{"formula": "K2 Pd1 S1 Se1", "sg": "Cm, monoclinic", "xc": "DFT (r2SCAN)", "remark": "doubtful", "hole mass (harmonic mean over directions) [m_e]": 1.981}